{"formula": "zincite (ZnO)", "case": "Li–In defect pair (Li_{Zn}–In_{Zn})", "xc": "PBE0", "remark": "Li_Zn probably holds its hole too weakly here", "complex binding energy for In_{Zn}• + Li_{Zn}′ -> (In_{Zn}-Li_{Zn})× (energy cost of separating the pair) [eV]": 0.56}
{"formula": "anatase TiO₂", "sg": "I4₁/amd", "case": "substitutional Ga on the Ti site, defect formation energy minimized over growth conditions", "xc": "r2SCAN with HSE06 band edges", "E_form at the VBM (q = +3) [eV]": -0.49, "E_form at the VBM (q = +2) [eV]": 0.18, "E_form at the VBM (q = -1) [eV]": 2.83}
{"formula": "CaPdCl6", "sg": "P-31c", "xc": "r2SCAN+rVV10", "electron affinity (EA) of a single layer [eV]": 6.17, "vertical distance between the top and bottom atoms of a layer [Å]": 2.76, "single-layer strain on separation from the parent crystal [%]": 0.0, "d_interlayer (bulk) [Å]": 5.68, "closest interlayer contact distance [Å]": 3.48}
{"formula": "ordered Hf₀.₅Zr₀.₅Zn₃", "sg": "P6̄m2", "case": "(101̄1)-oriented surface, outermost layer 2 Zn, subsurface 2 Zn and HfZn", "xc": "DFT (r2SCAN)", "workfunction [eV]": 4.23}
{"formula": "ordered AgGa₀.₅Al₀.₅O₂", "sg": "P3̄m1", "case": "electron self-trapping", "xc": "DFT (r2SCAN)", "remark": "no self-trapped carrier was found", "EST [eV]": 0.00}
{"formula": "SrZnSn(PO4)2", "sg": "P-1", "case": "Sb on Sn's site", "xc": "r2SCAN with HSE06 band edges", "remark": "further charges may be stable", "zero-phonon transition energy for hole capture by the q = -1 defect [eV]": 2.70, "lattice relaxation energy for hole capture by the -1 charge state [eV]": 1.29, "mean energy of the phonons coupled to hole capture by a centre of charge -1 [meV]": 46, "lower bound to the Huang-Rhys S factor for hole capture at a centre in charge state -1": 28.3, "classical activation energy for non-radiative capture of a hole by the defect with charge -1 [eV]": 0.39, "Eem (radiative h⁺ capture, initial charge -1) [eV]": 1.41}
{"formula": "L12 ZrRh₃", "case": "(111)-oriented surface, outermost layer ZrRh₃, subsurface ZrRh₃", "xc": "DFT (r2SCAN)", "specific surface energy [J/m2]": 2.26}
{"formula": "Li₃DySb₂", "sg": "P3̄m1", "case": "substitutional Mg on the Li site, Wyckoff position 2d (1/3, 2/3, 0.15), most favorable growth conditions for the defect", "xc": "r2SCAN with HSE06 band edges", "defect formation energy at mid-gap [eV]": 0.37}
{"formula": "baddeleyite-type HfO₂", "case": "Y–Si defect pair (Y_{Hf}–Si_{Hf})", "xc": "hybrid DFT (HSE06)", "remark": "some electrons of Si_Hf–Y_Hf(-3) may be the host's own; shallow levels aren't counted", "lowest stable charge state [e]": -3}
{"formula": "bixbyite In₂O₃", "case": "Hf–C defect pair (Hf_{In}–C_{O})", "xc": "hybrid DFT (HSE06)", "remark": "C_O–Hf_In(+2) has rearranged away from the named sites", "M_tot (q = +2) [μB]": 1}
{"formula": "Li4Ca2MgSi2N6", "sg": "C2/m", "case": "interstitial H", "xc": "r2SCAN with HSE06 band edges", "transition level ε(+1/-1) measured from the VBM [eV]": 2.96, "transition level ε(+1/-1) measured down from the CBM [eV]": 1.63}
{"formula": "benitoite-type BaSnSi₃O₉", "case": "Si vacancy defect", "xc": "r2SCAN with HSE06 band edges", "transition level ε(+2/+1) measured from the VBM [eV]": 1.54, "transition level ε(+2/+1) measured down from the CBM [eV]": 4.25, "transition level ε(+1/0) measured from the VBM [eV]": 1.66, "donor ionization energy (+1/0) [eV]": 4.13, "acceptor ionization energy (0/-1) [eV]": 2.53, "transition level ε(0/-1) measured down from the CBM [eV]": 3.27}
{"formula": "YAl₃N₄", "sg": "Cm", "case": "N self-interstitial", "xc": "r2SCAN with HSE06 band edges", "spectral width of the emission at T = 300 K (h⁺ capture, initial q = -1) [eV]": 0.59}
{"formula": "Y₄Zr₃O₁₂", "sg": "P1", "case": "(102̄)-oriented surface, outermost layer 2 O, subsurface 4 O and, on the other side, outermost layer 3 O, subsurface 2 O", "xc": "DFT (r2SCAN)", "surface energy γ̄ (mean of top and bottom surfaces) [J/m2]": 1.02, "position of filled surface states above the valence band edge [eV]": 0.49, "unoccupied surface-state depth (Ec − Ess) [eV]": 0.35, "average of the principal surface stresses (mean of both faces, tension positive) [N/m]": 2.5}
{"formula": "Chevrel-phase YMo6S8", "sg": "R-3", "case": "(11-20) surface, ending in half a plane of S over half a plane of S and Mo", "xc": "DFT (r2SCAN)", "workfunction [eV]": 5.23}
{"formula": "Ti₃AlO", "sg": "Cmcm", "case": "(130)-oriented surface, outermost layer Al, subsurface 3 Ti", "xc": "DFT (r2SCAN)", "vertical relaxation of surface aluminum (negative towards the centre of the slab) [Å]": 0.06}